Calculated properties

Formula, Symmetry, Theory, Remark, Total magnetic moment per atom [μ_B/atom]
Fe₂MoO₆, I4₁22, DFT (PBE), -, 0.00
Ag3VO4, R-3, r2SCAN meta-GGA, -, 0.00
H₅B₇O₈, C2, DFT (PBE), -, 0.00
Cu2PdI4, I4/m, HSE06+D3, -, 0.00
LaSbOTe₂, R-3m, r2SCAN+rVV10, -, 0.00
Mn2CrCl6, C2/m, r2SCAN+U, the magnetic order is undecided, 0.00
lithium hexafluoroarsenate (LiAsF₆), R-3, HSE06 hybrid DFT, -, 0.00
SmZn5, P6/mmm, DFT (PBE), 4f moments left out, 0.00